Simulation summary

formula & space group & case & method & result \\
\hline
K3ScTa2O9 & P-3m1 & Zr substituting for Ta, 1 in 6 & r²SCAN & DOS within ~0.4 eV of E$_F$ 0.625 states/eV per atom \\
AgLaPt$_4$ & F-43m & In at the Ag position, sublattice concentration 1/8 & r²SCAN & DOS within ~0.4 eV of E$_F$ 0.523 states/eV per atom \\
L12 titanium trialuminide & - & W at the Ti position, doped with 25% tungsten & r²SCAN+SOC & DOS within ~0.4 eV of E$_F$ 0.584 states/eV per atom \\
4Hb-tantalum disulphide & - & - & DFT-LDA & DOS within ~0.4 eV of E$_F$ 0.531 states/eV per atom \\
Ag$_6$AlIn & R-3 & - & r²SCAN & DOS within ~0.4 eV of E$_F$ 0.264 states/eV per atom \\
Ti4AlSiN2 & P-6m2 & - & MVS & DOS within ~0.4 eV of E$_F$ 0.424 states/eV per atom \\
Ga$_4$La$_3$Y & P4/mmm & neutral antisite Ga on the La sublattice (8-fold site), 32-atom host supercell & DFT-LDA & DOS within ~0.4 eV of E$_F$ 0.678 states/eV per atom \\
RhSnZn & F-43m & Al at the Zn position, sublattice concentration 1/8 & GGA-PBEsol & DOS within ~0.4 eV of E$_F$ 0.461 states/eV per atom \\
BaPdSr$_3$ & Pm-3m & Rb at the Ba position, sublattice concentration 1/8 & GGA-PBEsol & DOS within ~0.4 eV of E$_F$ 0.863 states/eV per atom \\
BFeSr & P4/nmm & - & GGA-PBEsol & DOS within ~0.4 eV of E$_F$ 0.796 states/eV per atom; spin polarization around the Fermi energy -29.61 %; highest spin moment of any atom 0.734 Bohr magnetons \\
TaNb2Ge6 & C222 & Bi substituting for Ge (next to 5 Ge, 2 Nb and 3 Ta), 16.7% Bi & GGA-PBEsol & DOS within ~0.4 eV of E$_F$ 0.388 states/eV per atom \\
Au$_4$BiIn$_{10}$ & P-1 & neutral B interstitial defect, 30-atom host supercell & HISS & DOS within ~0.4 eV of E$_F$ 0.299 states/eV per atom \\
AgNi$_2$PdSc$_4$ & R-3m & - & HSE03 & DOS within ~0.4 eV of E$_F$ 0.573 states/eV per atom \\
Hf2Zr2S7Te & Pm & Ta substituting for Zr (next to 4 S and 2 Te), 1 in 4 & r²SCAN+D3(BJ) & DOS within ~0.4 eV of E$_F$ 0.254 states/eV per atom \\
Ti8Al3 & C2/m & neutral Al vacancy (next to 12 Ti), 33-atom cell & r²SCAN & DOS within ~0.4 eV of E$_F$ 1.048 states/eV per atom \\
Al$_3$Ga$_2$SnSr$_5$ & P-6m2 & neutral Al vacancy, 33-atom host supercell & GGA-PBEsol & DOS within ~0.4 eV of E$_F$ 0.401 states/eV per atom \\
Al$_3$Cu$_2$NiScY$_2$ & Amm2 & Pd at the Cu position, sublattice concentration 1/8 & r²SCAN & DOS within ~0.4 eV of E$_F$ 0.670 states/eV per atom \\
Ti12AgIn3 & P4/mmm & Cd substituting for In (site 2 of 2), 1 in 6 & GGA-PBEsol & DOS within ~0.4 eV of E$_F$ 1.323 states/eV per atom \\
Rh$_2$W & Fmmm & - & HSE & DOS within ~0.4 eV of E$_F$ 0.533 states/eV per atom \\
BHf$_2$Ru$_6$ & Fm-3m & - & GGA-PBEsol & DOS within ~0.4 eV of E$_F$ 1.125 states/eV per atom \\
PtNi2Cu3Al6 & P4mm & neutral Ni-on-Cu antisite (next to 8 Al, 5 Cu and 1 Ni), 48-atom cell & HISS & DOS within ~0.4 eV of E$_F$ 0.185 states/eV per atom \\
Ag$_{12}$AlZn$_3$ & P4/mmm & neutral antisite Al on the Ag sublattice (site 5 of 5), 32-atom host supercell & r²SCAN & DOS within ~0.4 eV of E$_F$ 0.263 states/eV per atom \\
B20 AlPt & - & Ag at the Pt position, sublattice concentration 1/16 & GGA-PBEsol & DOS within ~0.4 eV of E$_F$ 0.126 states/eV per atom \\
AgGaSc & P31m & Cu at the Ag position (next to 3 Ga and 6 Sc), sublattice concentration 1/9 & r²SCAN & DOS within ~0.4 eV of E$_F$ 0.423 states/eV per atom \\
TiMo5Pt2 & P-4m2 & - & r²SCAN+D3(BJ)+SOC & DOS within ~0.4 eV of E$_F$ 0.968 states/eV per atom \\
Ag$_2$Al$_6$Ga & C2/m & neutral antisite Ga on the Al sublattice (next to 4 Ag, 7 Al and 1 Ga), 27-atom host supercell & GGA-PBEsol & DOS within ~0.4 eV of E$_F$ 0.409 states/eV per atom \\
Pd$_7$Sn & Fm-3m & Sb at the Sn position, sublattice concentration 1/4 & LAK & DOS within ~0.4 eV of E$_F$ 1.042 states/eV per atom \\
CuNi$_2$Ti & P4/mmm & Pt at the Ni position, doped with 12.5% platinum & HSE & DOS within ~0.4 eV of E$_F$ 0.306 states/eV per atom \\
V-phase AlSc$_2$Si$_2$ & - & Tl at the Al position, sublattice concentration 1/6 & r²SCAN+SOC & DOS within ~0.4 eV of E$_F$ 0.358 states/eV per atom \\
BiPdS & P2$_1$3 & - & r²SCAN & DOS within ~0.4 eV of E$_F$ 0.390 states/eV per atom \\
LaRhPdSbAs & P4/nmm & neutral Rh vacancy, 30-atom cell & GGA-PBEsol & DOS within ~0.4 eV of E$_F$ 0.443 states/eV per atom \\
BaInO$_3$ & Pm-3m & Al at the In position, sublattice concentration 1/7 & GGA-PBEsol & DOS within ~0.4 eV of E$_F$ 0.873 states/eV per atom \\